With HSE06@PBE, we obtain for TaNbO<sub>5</sub> in Pmn2<sub>1</sub> (-1.5% (010) biaxial strain) a calculated band gap of 4.22 eV. Calculations on ferroelectric LiNbO3 in R3c (+1.6% uniaxial strain along [0001]) with GGA-PBE yield a calculated band gap of 3.50 eV. Experimentally, unstrained LiNbO3 (trigonal, R3c) has a band gap of 4.2 eV (single crystal). Calculations on Mg<sub>2</sub>GeO<sub>4</sub> in P-3m1 (-1% (0001) biaxial strain) with GGA-PBEsol yield a calculated band gap of 3.31 eV. In experiments on Mg2GeO4 (spinel, Fd-3m), the optical gap is 5.1 eV (film, spectroscopic ellipsometry). With GGA-PBE, we obtain for Pb<sub>2</sub>TiSnO<sub>6</sub> in Fm-3m (+3% uniaxial strain parallel to [001]) a calculated band gap of 2.37 eV.